Simulation summary

When a Ga dangling bond (backed by three N) near the interface of SiO2 on the polar faces of GaN (0.7 Å into the GaN from interface 1, the Ga face, (0001), of GaN against SiO2, total charge 0, reaction: among the atoms of Ga• + HF, a step that breaks Ga-O, Ga-F, Ga-O and O-H and forms Ga-F and H-H) is calculated with LC-ωPBE (remark: one path at one site in one model; a more direct path may be much lower; an end point may not be fully relaxed; may include a change elsewhere in the stack; more than one step, with one saddle converged; not checked against measurements), the transition-state energy relative to the isolated neutral dangling bond and gas-phase HF is 0.16 eV.
We ran transition-state theory on rev-vdW-DF2//r2SCAN+rVV10 on MoCl5 adsorbed on a full inhibitor layer of acetic acid (bound by AcOH → C2H3O2* + ½ H2; 7.2 per nm²), less one molecule per cell, on bare Pt(111) surface (surface cell area 1.67 nm², p = 10 Pa) (remark: not checked against measurements; each molecule is taken to wait as the bound ion; the adsorbed precursor is ionized, so this holds only at about one per cell; with estimated vibrations) and found that its log10 of the fractional coverage of physisorbed or chemisorbed intact molecules in equilibrium with the gas at 400 °C, not counting reactions is -4.4.
When Hf₀.₅Zr₀.₅O₂ (polar orthorhombic, No. 29) doped with Gd and Ta on 6.25% and 6.25% of the cation sites respectively (zero stress, single Hf₁₄Zr₁₄Gd₂Ta₂O₆₄ SQS cell, homogeneous polarization switching with polar and spacer layers interchanged) is calculated with r2SCAN+rVV10 (remark: not checked against measurements; another path to the same state is lower), the transition-state energy for polarization switching, relative to the initial polar state is 84.5 meV per formula unit.
When a shorted capacitor of polar (Pca21) Hf0.5Zr0.5O2 (001) between W-ended WN(0001) electrodes (8 cation planes thick, ordered alloy, NiAs-type WN strained to fit the film, abrupt single-domain model, polarization counted from cubic fluorite, at the interface that the polarization points away from) is calculated with r2SCAN+rVV10 (remark: not checked against measurements; the electrode is strained by up to 7.2%), the surface density of contacts between the film's O and the electrode's W is 15.1 per nm², the shortest O(film)–W(electrode) distance is 2.11 Å, the average O(film)–W(electrode) bond length is 2.14 Å, the surface density of contacts between the film's Zr and the electrode's W is 15.1 per nm², the shortest Zr(film)–W(electrode) distance is 3.16 Å and the average Zr(film)–W(electrode) bond length is 3.49 Å.
When the reaction NH2* + aniline → NHPh* + NH3 (surface group's replacement) on NH₂/H-terminated AlN(101̄0) (one NH₂ per surface Al, one H per surface N) (cell area 0.93 nm²) is calculated with rev-vdW-DF2//r2SCAN+rVV10 (remark: not checked against measurements; a lower path may exist), the barrier height ΔE‡ referenced to the adsorbed reactant state is 1.54 eV, the relative energy of the TS (separated reactants = 0) is 0.99 eV and the transition-state energy relative to the adsorbed products is 0.03 eV.
We ran ωB97M-V//ωB97X-D3(BJ) on gaseous B(iPr)Cl2 (name: dichloro(isopropyl)borane) and found that its C 2p AO contribution to the ionized MO (vertical ionization) is 41 %, its Cl 3p AO contribution to the ionized MO (vertical ionization) is 38 %, its H 1s AO contribution to the ionized MO (vertical ionization) is 12 %, its B 2p AO contribution to the ionized MO (vertical ionization) is 4 % and its rms radius of the hole orbital for vertical ionization is 2.1 Å.
When wurtzite AlN:Y with 16.7% cation substitution and Y columns running along the c axis (Al₄₀Y₈N₄₈ supercell, zero stress, monodomain) is calculated with PBEsol (remark: not checked against measurements), the piezoelectric coefficient e33 is 1.82 C/m², the piezoelectric coefficient e31 is -0.71 C/m², the piezoelectric coefficient e15 is -0.41 C/m² and the clamped-film piezoelectric coefficient e31,f is -1.40 C/m².
We ran r2SCAN ΔSCF on r2SCAN+rVV10 geometries on a surface Ru atom (bonded to 9 Ru, and to Mo of the adsorbate; 0.1 Å below the adsorbate-free surface's top heavy atom) beside intact adsorbed MoO2Cl2 on pristine Ru(0001) (coverage 0.99 × 10¹⁴ cm⁻²) (remark: its lab check passed, but had no case like this; partly dissociated, with a bond stretched by over 18%; at best metastable, as a reacted form is lower) and found that its Ru 3d5/2 binding energy (referenced to the Fermi level, calibrated to one measured line) is 279.71 eV, its binding energy offset of the ruthenium 3d5/2 photoemission peak from the substrate's own peak is -0.28 eV, its Ru 3d5/2 BE shift from the substrate line (initial-state part only) is -0.29 eV and its ΔBE_final(Ru 3d5/2) vs. substrate peak is 0.01 eV.
We ran r2SCAN+rVV10 on one Ar atom in amorphous SiOCN (hydrogen content 11 at.%, cell composition Si₄₀O₄₀N₁₈C₁₀H₁₄) (deepest energy well in a single cell, centered 2.87 Å from the closest atom of the undisturbed matrix, with a closest contact of 2.86 Å between Ar and H) (remark: not checked against measurements; the glass is a bond-switching model) and found that its E_sol (vs. free gas, < 0 if bound) is -0.26 eV and its E_sol(with ZPE) − E_sol(without ZPE) is 0.01 eV.
When cyclo[C(CHC)CCCHCH]* → CCHCHC(C)CHC* on Rh(211) is calculated with RPBE//rev-vdW-DF2, the activation barrier relative to the adsorbed reactant is 0.55 eV.
We ran PBEsol on interstitial N in a stack of monoclinic HfO2(001) between TaC(001) electrodes (2.0 Å from the electrode's outer plane at interface 1, 7.5×10¹³ per cm²) (remark: one site in one model; the defect moves or rebonds away from this site; not checked against measurements) and found that its defect formation energy at the electrode Fermi level, referenced to N₂ molecules is -1.71 eV.
We ran r2SCAN on an O atom (bonded to 1 In, 1 Ga and 1 Zn; 3.74 Å from the defect) (the lower in coupling of 2 such) at an O vacancy holding one H (charge +1; as H on metal; the missing O was bonded to 1 Ga and 2 Zn; nearest metals Ga at 1.9 Å, Zn at 2.1 Å, Zn at 2.2 Å, Zn at 3.0 Å and Ga at 3.0 Å) in amorphous InGaZnO4 of low density (5.24 g/cm³) (remark: such values missed their lab check; a learned potential made the glass; includes a lasting rearrangement of the glass) and found that its ¹⁷O quadrupole coupling C_Q (eQV_zz/h) is 4.02 MHz and its EFG asymmetry parameter η is 0.66.
We ran r2SCAN+rVV10 on the reaction HfCl4 → HfCl3* + Cl* at a full inhibitor layer of benzenethiol (bound by PhSH → C6H5* + S* + ½ H2; 2.0 per nm²) on bare W(110) surface (surface cell area 1.48 nm²) and found that its QTAIM charge of the reacting W atom at the transition state is 0.21 e, its QTAIM charge of the reacting Hf atom at the transition state is 2.36 e and its QTAIM charge of the reacting Cl atom at the transition state is -0.62 e.
We ran rev-vdW-DF2 on CH₃CCH₃ surface species on an Al₃Ti(110) slab with aluminum termination and found that its net Bader charge of the adsorbate is -1.37 e, its work function change upon adsorption at one adsorbate per 1.4 nm² is 0.03 eV and its highest adsorbate normal-mode frequency (harmonic approximation) is 2966 cm^-1.
We ran DD-r2SCAN on a Cu_Ga center in β-gallium oxide (Ga site in a shell of 6 O, mean radius 2.00 Å, charge states 0 and -1 with net moments of 2 μB and 1 μB respectively) (remark: the host also self-traps holes; such values missed their lab check) and found that its vertical PL energy, valence band hole captured by the defect at q = -1 is 1.62 eV and its Franck-Condon photoionization energy for hole release from charge 0 is 3.76 eV.
We ran ωB97M-V//ωB97X-D3(BJ) on the gas-phase DEA pathway from Si(CF₃)F to the fragment anion CF₃⁻ and its neutral counterpart SiF (remark: not checked against measurements) and found that its 0 K thermochemical limit for the reaction is 1.29 eV.